DFT results

| compound | space group | case | method | remark | substitution energy E$_{sub}$ [eV] |
|---|---|---|---|---|---|
| L21 TiNi$_2$Sn | - | silicon substitutional on tin (SiSn), 1 in 8 | DFT (r2SCAN) | - | -1.01 |
| orthorhombic In$_3$Ga$_5$P$_2$Sb$_6$ | Pmm2 | selenium substitutional on phosphorus (SeP) (next to 2 Ga and 2 In), 1 in 4 | GAM | doubtful: it includes the strain energy of another functional's geometry | -0.42 |
| In2Ga4BP7 | Cm | Pb substituting for In (site 2 of 2), 1 in 4 | SevenNet-l3i5 (machine-learned potential) | - | 1.15 |
| monoclinic ZnAs$_2$ | P2$_1$/c | nickel substitutional on zinc (NiZn) (site 1 of 2), 1 in 8 | hybrid DFT (HSE06) | doubtful: it includes the strain energy of another functional's geometry | 0.72 |
| D022 Pd$_3$In | - | cobalt substitutional on palladium (CoPd) (site 1 of 2), 1 in 24 | DFT (r2SCAN) | - | 0.68 |
| Ti5Sb3 | P63/mcm | Sc substituting for Ti (8-fold site), 1 in 20 | DFT-PBEsol | - | 0.01 |
| pyrite-type PbO$_2$ | - | aluminum substitutional on lead (AlPb), 1 in 16 | DFT (r2SCAN) | - | -3.40 |
| tetragonal YCrPt$_6$ | P4/mmm | gold substitutional on platinum (AuPt) (next to 8 Pt and 4 Y), 1 in 24 | MACE-MPA-0 (machine-learned potential) | - | 0.61 |